First-principles data

a-Se0.57Ge0.29Sb0.14 / r²SCAN+rVV10 (remark: a learned potential made the glass; its conductivities tend to be high) / Cahill-Pohl lower limit to the thermal conductivity at room temperature: 0.31 W/m-K / Cahill-Pohl lower limit to the thermal conductivity at high T: 0.31 W/m-K / longitudinal speed of sound: 2.50 km/s / shear wave speed: 1.39 km/s
a-Hf0.46Si0.39La0.15Ox / r²SCAN+rVV10 (remark: a learned potential made the glass) / Cahill-Pohl lower limit to the thermal conductivity at room temperature: 0.85 W/m-K / Cahill-Pohl lower limit to the thermal conductivity at high T: 0.93 W/m-K / longitudinal speed of sound: 4.60 km/s / shear wave speed: 2.46 km/s
a-Hf0.9Y0.1Ox / r²SCAN+rVV10 (remark: a learned potential made the glass) / Cahill-Pohl lower limit to the thermal conductivity at room temperature: 0.94 W/m-K / Cahill-Pohl lower limit to the thermal conductivity at high T: 1.0 W/m-K / longitudinal speed of sound: 4.84 km/s / shear wave speed: 2.55 km/s
a-La0.64Sr0.36Ox / r²SCAN+rVV10 (remark: a learned potential made the glass) / Cahill-Pohl lower limit to the thermal conductivity at room temperature: 0.64 W/m-K / Cahill-Pohl lower limit to the thermal conductivity at high T: 0.68 W/m-K / longitudinal speed of sound: 4.29 km/s / shear wave speed: 2.13 km/s
amorphous Si62B18H15C5 at 2.402 g/cm³ / r²SCAN+rVV10 (remark: a learned potential made the glass) / Cahill-Pohl lower limit to the thermal conductivity at room temperature: 1.3 W/m-K / Cahill-Pohl lower limit to the thermal conductivity at high T: 1.7 W/m-K / longitudinal speed of sound: 8.12 km/s / shear wave speed: 4.58 km/s
amorphous Si63Ge26Nb11 oxide / r²SCAN+rVV10 (remark: a learned potential made the glass) / Cahill-Pohl lower limit to the thermal conductivity at room temperature: 0.86 W/m-K / Cahill-Pohl lower limit to the thermal conductivity at high T: 0.95 W/m-K / longitudinal speed of sound: 4.74 km/s / shear wave speed: 2.88 km/s
amorphous Si65Mg35 oxide / r²SCAN+rVV10 (remark: a learned potential made the glass) / Cahill-Pohl lower limit to the thermal conductivity at room temperature: 1.1 W/m-K / Cahill-Pohl lower limit to the thermal conductivity at high T: 1.3 W/m-K / longitudinal speed of sound: 6.18 km/s / shear wave speed: 3.57 km/s
amorphous silicon aluminum oxynitride (Si0.59Al0.41O0.77N0.683) / r²SCAN+rVV10 (remark: a learned potential made the glass) / Cahill-Pohl lower limit to the thermal conductivity at room temperature: 1.5 W/m-K / Cahill-Pohl lower limit to the thermal conductivity at high T: 2.0 W/m-K / longitudinal speed of sound: 8.65 km/s / shear wave speed: 4.90 km/s